DFT results

PuRhAl (space group P-62m)
functional: HISS
remark: not the ground state
computed band-gap energy: 0.00 eV

CaBi2Ta2O9 (space group I4/mmm)
functional: WC
computed band-gap energy: 2.10 eV

AuAgCl6 (space group P312), +1.5% biaxial strain in the (0001) plane
functional: GGA-PBEsol
remark: doubtful: the gap is so narrow that the bands may be crossed or inverted
computed band-gap energy: 0.05 eV

weberite-type Gd3NbO7 (space group C222_1), sheared by +3% between the [010] and [100] axes
functional: HSE06 hybrid DFT
computed band-gap energy: 4.16 eV

SnGeSTe (space group Pm), +1.5% uniaxial strain along [010]
functional: r2SCAN+rVV10
computed band-gap energy: 0.71 eV

Ca2AlBiO6 (space group I4/m)
functional: HSE06 hybrid DFT
computed band-gap energy: 3.05 eV

Pb2ZrSnO6 (space group Pmm2)
functional: evGW@r2SCAN
remark: doubtful: the step to a band edge, which was taken from another method's bands, may not hold here
computed band-gap energy: 3.70 eV

ZnCdHg4S2Se4 (space group Cm), +4.5% biaxial strain in the (100) plane
functional: HSE06 hybrid DFT
computed band-gap energy: 0.40 eV